First-principles data

formula & symmetry & system & theory & remark & result \\
\hline
D022 NbAl3 & I4/mmm & +1.5% biaxial strain in the (001) plane & DFT-PBEsol & - & density of states within about 0.2 eV of the Fermi level 0.138 states/eV per atom; energy relative to the unstrained cell 7.049 meV/atom; mean in-plane stress, positive in tension 4.750 GPa \\
VAlO3 & R32 & +0.5% (0001) biaxial strain & AM05 & doubtful: the average over energy may be far from the value at the Fermi level itself, and can even change the other way & density of states within about 0.2 eV of the Fermi level 0.487 states/eV per atom \\
ordered Ta0.6Nb0.4C & Cm & +1% uniaxial strain parallel to [001] & DFT-PBEsol & - & density of states within about 0.2 eV of the Fermi level 0.812 states/eV per atom; energy relative to the unstrained cell 0.897 meV/atom; uniaxial stress, positive in tension 2.482 GPa \\
CoNiCu2 & Cmmm & - & DFT-r2SCAN & - & density of states within about 0.2 eV of the Fermi level 0.793 states/eV per atom; mean Fermi velocity 3.378 10⁵ m/s; spin polarisation near the Fermi level -61.15 %; largest spin moment on one atom 1.957 μB \\